| Formula | Symmetry | System | Theory | Remark | Result |
|---|---|---|---|---|---|
| AlH(CH3)2* → AlH(CH3)* + CH3* on the (111) face of Al3Sc, Al/Sc-terminated, with 4.3 N(CH3)2 nm⁻² preadsorbed | - | in-plane cell area 1.16 nm² | RPBE//rev-vdW-DF2 | the layer rearranges into a higher form than its reference, and a lower one may exist; the barrier may be far too high, as the path may not begin at the reactant's lowest pose; the surface itself rearranges | activation barrier for the back reaction starting from separately adsorbed products 2.00 eV |
| clean Pt(111) surface | - | surface Pt atom (bonded to 9 Pt, and to N of the adsorbate; 0.1 Å above the adsorbate-free surface's top heavy atom; one of 3 alike) beside adsorbed atomic N, coverage 0.94 × 10¹⁴ cm⁻² | r2SCAN+rVV10 | - | Pt-Pt bond length (min) 2.72 angstrom; max. Pt-Pt bond distance 2.94 angstrom; Pt–N(ads) bond length 1.93 angstrom |
| HfZrO4 (HZO) | Cmmm | Pt interstitial (Pt_i) | HSE | a lower state may be missing; spin-orbit coupling matters here, and is left out; less sure for a partly filled d or f shell; the host's gap may be too narrow; this method missed its lab check | transition level (4+/2+) above Ev 2.03 eV; transition level (4+/2+) below Ec 3.33 eV; transition level (2+/0) above Ev 2.95 eV; transition level (2+/0) below Ec 2.40 eV; transition level (0/2−) above Ev 4.25 eV; transition level (0/2−) below Ec 1.11 eV |
| a-MgAl2O4 | - | one triplet O2 molecule, at one cell's bottleneck, in a ring of 3 Al, 2 Mg and 5 O atoms, centred 1.61 Å from the nearest atom of the undisturbed glass, closest contact O to O 2.21 Å | r2SCAN+rVV10 | not checked against measurements; a learned potential made the glass; bonds of the glass change; the search can miss sites where the gas takes an electron or reacts; for the intact gas, which may also react with the glass; the gas is partly an ion, which semilocal DFT favours; a lower path may be missing | permeation barrier (highest point on the lowest-barrier path through the glass, relative to the free gas) 3.14 eV; diffusion barrier (highest point on the lowest-barrier path through the glass, relative to the lowest-energy site) 2.80 eV; ZPVE contribution to the permeation energy barrier 0.06 eV |
| Rh(hfac)(CO)2* → Rh(hfac)(CO)* + CO* on Rh(211) + 10.1 H/nm² | - | 1.78 nm² cell, hfac: hexafluoroacetylacetonate | r2SCAN+rVV10//rev-vdW-DF2 | the same calculation in rev-vdW-DF2 missed its lab check on clean surfaces' barriers; the slab's lower magnetic state isn't used | forward activation barrier from the adsorbed reactant 0.04 eV; transition-state energy relative to the gas-phase reactant -3.83 eV |
| amorphous Ga-Zn oxide (Ga:Zn = 2:1) | - | mean spectrum of 8 random O atoms, defect-free, quenched sample 1, 1 eV broadening, energy scale calibrated to ZnO's measured peak | r2SCAN with half a core hole | not checked against measurements; a learned potential made the glass | X-ray absorption cross section at the single peak of the oxygen K edge 1.13 Mb |
| Si3N4 (amorphous, 4.3 NH2 + 4.3 NH per nm²) | - | C atom (in C11H20O2; bonded to 3 H and C; one of 6 alike) of reacted 2,2,6,6-tetramethyl-3,5-heptanedione (enol) (inserted into a surface Si-N bond), coverage 0.43 × 10¹⁴ cm⁻² | r2SCAN+rVV10 | one small patch, and a learned potential made the glass; the surface is metastable, as it has a lower form; other products may be lower | shortest C–H bond 1.09 angstrom; distance from C to its farthest bonded H neighbor 1.10 angstrom; C–C bond length 1.53 angstrom; Δz above the uppermost heavy atom of the adsorbate-free surface 0.6 angstrom |
| short-circuited Cu(110)/Pca2_1-Hf0.5Zr0.5O2(001)/Cu(110) heterostructure | - | single-domain ordered-alloy film of 8 cation layers, abrupt interfaces, fcc-Cu coherently strained to the film, cubic fluorite as the polarization reference | PBEsol with a finer k-mesh on r2SCAN+rVV10 geometries | the same calculation in r2SCAN+rVV10 missed its lab check; includes any change in the interface's bonding | change in electron Schottky barrier height on polarization reversal (P away from minus toward the electrode) -0.44 eV |
| amorphous In-Zn oxide (In:Zn = 1:2) | - | O atom (neighbours Zn at 1.96 Å (which has 4 O), Zn at 1.99 Å (4 O), In at 2.17 Å (6 O), Zn at 2.21 Å (5 O)), defect-free, quenched sample 1, 1 eV broadening, energy scale calibrated to ZnO's measured peak | LAK with a full core hole on r2SCAN geometries | not checked against measurements; a learned potential made the glass | O K-edge absorption cross section at the 1st of 4 peaks 0.91 Mb; cross section at the 2nd of 4 maxima in the O K-edge NEXAFS 0.82 Mb; O K-edge XANES peak cross-section (peak 3 of 4) 0.51 Mb; σ_peak (O K-edge, peak 4 of 4) 0.36 Mb |
| reaction Ru(cymene)(tmm)* → Ru(CH2C(CH)CH2)(cymene)* + H* on Ru(0001) precovered with 7.5 O per nm² | - | 1.59 nm² cell, cymene: p-cymene, tmm: trimethylenemethane | harmonic transition-state theory on RPBE//rev-vdW-DF2 | any barrier to entering the layer is left out; may be too fast, as any rise to the separated fragments isn't counted | log10 γ (reaction probability per gas-phase collision with the surface, no blocking by the layer, 300 °C) -15.0 |
| trigonal Al3Ni2 | P-3m1 | Os diffusion via vacancies, substitutional on the Ni site, paired with V_Ni | optB86b-vdW on r2SCAN geometries | not checked against measurements | Eb(solute–vacancy), with Eb > 0 for attraction 0.10 eV |
| a shorted capacitor of polar (Pca21) Hf0.5Zr0.5O2 (001) between Pd(111) electrodes | - | 8 cation planes thick, ordered alloy, fcc Pd strained to fit the film, abrupt single-domain model, polarization counted from cubic fluorite | PBEsol on r2SCAN+rVV10 geometries | the same calculation in r2SCAN+rVV10 missed its lab check; the electrode is strained by up to 5.4%; includes any change in the interface's bonding | change in electron Schottky barrier height on polarization reversal (P away from minus toward the electrode) -0.63 eV |
| pristine (-111) facet of m-ZrO2 | - | surface Zr atom (bonded to 6 O, and to S of the adsorbate; 1.3 Å below the adsorbate-free surface's top heavy atom) beside reacted BuSH (split into C4H9S (on Zr) and H (on O)), coverage 0.75 × 10¹⁴ cm⁻² | PBEsol ΔSCF on r2SCAN+rVV10 geometries | its lab check passed, but had no case like this; other products may be lower; less sure for a transition metal in a compound | ΔBE(Zr 3d5/2) vs. the substrate peak -0.24 eV |
| F on O's site in amorphous In-Ga-Zn oxide (In:Ga:Zn = 2:1:1) | - | at an O site originally bonded to In at 2.02 Å, In at 2.06 Å, In at 2.12 Å | HSE06 (relaxed in HSE06) | a learned potential made the glass; not checked against measurements; one site in one model | Fermi level, counted upwards from the conduction band minimum, at which the ion takes two electrons and parts into a neutral O vacancy and a distant ion (charge +1) 0.53 eV |
| bare bixbyite Sc2O3(111) | - | reaction Sc* + 3 CF3COOH(g) → Sc vacancy holding 3 H + Sc(CF3COO)3(g) at a top Sc atom (originally bonded to 5 O), 1.67 nm² cell | RPBE//r2SCAN+rVV10 | r2SCAN+rVV10 missed its lab check on which materials etch | overall reaction energy, normalised to the number of atoms removed -0.52 eV |
| Si–N bond cleavage in Si(NH2)3-NH2 (silicon nitride cluster model) via acid hydrolysis with aqueous H3O⁺ | - | associative path, 1 extra explicit water, 1 M etchant | DLPNO-CCSD(T)/CBS//B3LYP-D4 plus ωB97M-V/SMD solvation | this method missed its lab check; the change with temperature is unreliable; with so few waters the barrier may be far off; ωB97M-V's Si-N barriers are far below those from measured etch rates | log10 k (Eyring, per bond, k in s⁻¹, 80 °C, 1 M etchant) 7.2; log10 k (Eyring, per bond, k in s⁻¹, 160 °C, 1 M etchant) 8.0 |
| amorphous SiO2 on amorphous InGaZnO4 (model 2) | - | O atom (bonded to 1 Ga at 1.85 Å, 1 Zn at 2.01 Å and 1 In at 2.13 Å; 3.1 Å from the defect's centre; 4.5 Å into the amorphous InGaZnO4 from the interface) at an O vacancy with added F (charge +1; 1.9 Å into the amorphous InGaZnO4 from the interface) in a stack | PBEsol ΔSCF on HSE06 geometries | atoms' shifts narrowly missed their lab check; one small model of the interface | O 1s core-level shift relative to the same atom in the defect-free structure 0.50 eV; contribution of initial-state effects to the oxygen 1s XPS shift compared with the same atom without the defect 0.44 eV; final-state term of ΔEB(O 1s) relative to the same atom in the defect-free model 0.06 eV |
| 4H-silicon carbide | - | Si-Mg pair (Si_C–Mg_Si), 4H polytype, charge +4, Cs symmetry, local vibrational mode: the 2nd highest of 2 found about its light atoms, mostly of atoms other than the defect's Si, in a phonon gap | r²SCAN | further local modes may be missing | kinetic energy distribution (KED) fraction for the Si atom in the defect 0.03 |
| reaction Ni(tmeda)Cl2* + Si* → Ni(tmeda)Cl* + SiCl* on Ni/Si-terminated NiSi(010) (axes b < a < c) | - | tmeda: tetramethylethylenediamine | RPBE//rev-vdW-DF2 | a lower minimum lies just before the saddle; may include a sideways shift of the top layer, which this method favours; only an estimate, as no saddle converged; further bonds break past the saddle | Ea relative to separately adsorbed reactants 0.09 eV |
| amorphous 1:1:2 indium-gallium-zinc oxide | - | Ga atom (with a share of the trapped electrons; neighbours O at 1.84, 1.89 and 1.93 Å; nearest metal Ga at 2.44 Å; 1.74 Å from the defect) at an O vacancy holding one H (charge -1; as H on metal; the missing O was bonded to 2 Ga and 1 Zn; nearest metals Ga at 1.5 Å, Ga at 1.7 Å, Zn at 2.1 Å, Zn at 3.2 Å and Zn at 3.4 Å) | LAK on r2SCAN geometries | such values missed their lab check; a learned potential made the glass; metals trap two of the electrons, and in HSE06 such forms are almost never as stable as charge +1; the sign means little, as η is near 1 | gallium-71 quadrupolar coupling C_Q 15.7 MHz; asymmetry parameter η of the electric field gradient tensor 0.95 |
| α-alumina | - | Co interstitial (Co_i), orientation-averaged, defect charge +1, spin moment 2 μB, concentration 1·10²⁰ cm⁻³, neglecting scattering by free electrons and holes | HSE06 (partly with r2SCAN force constants) + T-matrix and Boltzmann transport | the same calculation in r2SCAN missed its lab check on dopants that give free carriers; the defect's scattering is probably a little low; leaves out scattering by the defect's spin or reorientation | κL at 200 K 48.1 W m-1 K-1; κL at 400 K 21.3 W m-1 K-1; κL at 600 K 14.4 W m-1 K-1 |
| cubic Ta (tantalum) | Im-3m | bound vacancy–nitrogen pair, exposed to NH3 and H2 at 1 bar each, equilibrium vacancy population, compound formation suppressed | r2SCAN+rVV10 on rescaled r2SCAN geometries | not checked against measurements; beyond the dilute limit, so only a formal value | log10 of the equilibrium concentration of dissolved N in atoms per host atom at 400 °C -0.8; log10 of the equilibrium concentration of dissolved N in atoms per host atom at 800 °C 0.7 |
| Si2H6* → SiH3SiH2* + H* on Br-precovered, Si-terminated Mo3Si(110) (7.4 Br/nm²) | - | in-plane cell area 1.35 nm² | rev-vdW-DF2 | this method missed its lab check on clean surfaces' barriers; the layer rearranges into a higher form than its reference, and a lower one may exist; an adsorbed state may be short-lived | activation barrier for the back reaction starting from separately adsorbed products 0.72 eV |
| vacuum-separated HfO2 (101) slab containing 8 cation planes and constructed from the tetragonal structure (space group P42/nmc) | - | indices w.r.t. 3.6×3.6×5.2 Å cell, O swapped for 2 F on both sides, 4× per side per 45 Å² | r2SCAN on r2SCAN+rVV10 geometries | not checked against measurements; it may have no barrier to the lower form; only metastable | E_rel w.r.t. bulk monoclinic P21/c, HF(g) and H2O(g) at 0 K -58.8 meV per cation; vacuum-level difference ΔE_vac between the two sides (absolute value) 0.04 eV |